Calculations on Sn single atom on suspended monolayer h-BN containing a four-atom vacancy cluster (B + 3 nearest neighbours) (where it lands) with r2SCAN+rVV10 (remark: this method missed its lab check) yield a distance from the sheet's mid-plane of 1.78 Å. With r2SCAN+rVV10, we obtain for lone Zn atom on a one-layer-thick, defect-free h-BN membrane without a substrate (where it lands) (remark: this method missed its lab check) a distance from the sheet's mid-plane of 3.24 Å. With r2SCAN+rVV10, we obtain for Zr on free-standing graphene with a quadruple vacancy formed by removing one C and its three nearest neighbours (where it lands) (remark: this method missed its lab check) a distance from the sheet's mid-plane of 0.26 Å. Calculations on one Cu atom on a defect-free, freestanding hexagonal SiO2 bilayer (at its deepest site) with r2SCAN+rVV10 yield a distance from the sheet's mid-plane of 0.01 Å, a Bader charge of Cu of 0.11 e, a Hirshfeld moment of Cu of 0.59 μB, a net spin moment of 1 μB, a shortest Cu-O distance of 3.06 Å and a shortest Cu-Si distance of 3.44 Å. With r2SCAN+rVV10, we obtain for one Cu atom on a perfect, vacancy-free 1H-WS2 ML sheet (freestanding) (where it lands) (remark: this method missed its lab check) a distance from the sheet's mid-plane of 2.83 Å. Calculations on one copper atom on an unsupported 1H-MoSe2 monolayer with two neighbouring columns of selenium removed (at the transition state for passing through) with r2SCAN+rVV10 yield a distance from the sheet's mid-plane of 0.01 Å, a Bader charge of Cu of 0.00 e, a Hirshfeld moment of Cu of 0.05 μB, a net spin moment of 1 μB, a shortest Cu-Mo distance of 2.34 Å and a shortest Cu-Se distance of 2.53 Å. With rev-vdW-DF2, we obtain for one Zn atom on a perfect, vacancy-free 1H-NbS2 ML sheet (freestanding) (at the transition state for passing through) a distance from the sheet's mid-plane of 0.44 Å, a Bader charge of Zn of 0.60 e, a Hirshfeld moment of Zn of 0.00 μB, a net spin moment of 0 μB, a shortest Zn-S distance of 2.21 Å and a shortest Zn-Nb distance of 2.64 Å. Calculations on one V atom on free-standing monolayer 1H-NbS2 with two S vacancies, one in each face and as close as they can be (at the transition state for passing through) with rev-vdW-DF2 yield a distance from the sheet's mid-plane of 0.59 Å, a Bader charge of V of 1.06 e, a Hirshfeld moment of V of 0.00 μB, a net spin moment of 0 μB, a shortest V-S distance of 2.18 Å and a shortest V-Nb distance of 2.41 Å. Calculations on one Zr atom on free-standing monolayer 1H-WS2 with two S vacancies, one in each face and as close as they can be (at the transition state for passing through) with r2SCAN+rVV10 yield a distance from the sheet's mid-plane of 0.00 Å, a Bader charge of Zr of 1.27 e, a Hirshfeld moment of Zr of 0.00 μB, a net spin moment of 0 μB, a shortest Zr-W distance of 2.42 Å and a shortest Zr-S distance of 2.74 Å. Calculations on one Hf atom on a free-standing 1H-MoSe2 sheet with an isolated Mo vacancy (where it lands) with r2SCAN+rVV10 (remark: this method missed its lab check) yield a distance from the sheet's mid-plane of 2.69 Å. Calculations on an isolated Li atom on unsupported graphene with a carbon divacancy (where it lands) with r2SCAN+rVV10 (remark: this method missed its lab check) yield a distance from the sheet's mid-plane of 1.42 Å. With r2SCAN+rVV10, we obtain for a single Ar atom on freestanding graphene with a pore formed by removing one C₆ ring and replacing the 6 edge atoms with O (in its physisorption well) a distance from the sheet's mid-plane of 1.99 Å, a lateral distance from the defect's centre of 0.02 Å, a Bader charge of Ar of 0.00 e, a shortest distance from the guest Ar to the sheet's O of 3.44 Å, a largest displacement of an atom of the sheet of 0.01 Å and a net spin moment of 0.00 μB. With r2SCAN+rVV10, we obtain for single Cs atom on suspended 1H-MoS2 monolayer with a 21.8° 5-7 tilt grain boundary having Mo-Mo bonds (at the transition state for passing through) a distance from the sheet's mid-plane of 0.00 Å, a Bader charge of Cs of 0.64 e, a Hirshfeld moment of Cs of 0.07 μB, a net spin moment of 1 μB, a shortest Cs-Mo distance of 2.69 Å and a shortest Cs-S distance of 3.10 Å. Calculations on lone Ti atom on a free-standing 1H-MoS2 sheet, one layer thick, with Re substituting for one Mo (at the transition state for passing through) with r2SCAN+rVV10 yield a distance from the sheet's mid-plane of 0.80 Å, a Bader charge of Ti of 1.54 e, a Hirshfeld moment of Ti of 0.12 μB, a net spin moment of 1 μB, a shortest Ti-S distance of 2.23 Å and a shortest Ti-Re distance of 2.37 Å. With r2SCAN+rVV10, we obtain for one Hf atom on a perfect, vacancy-free 1T-TiS2 ML sheet (freestanding) (at its deepest site) (remark: a lower state that displaces an atom of the sheet isn't counted) a distance from the sheet's mid-plane of 1.31 Å, a Bader charge of Hf of 2.05 e, a shortest Hf-S distance of 2.37 Å and a shortest Hf-Ti distance of 3.06 Å. Calculations on one Pt atom on a perfect, vacancy-free 1H-MoTe2 ML sheet (freestanding) (where it lands) with r2SCAN+rVV10 (remark: this method missed its lab check) yield a distance from the sheet's mid-plane of 2.84 Å.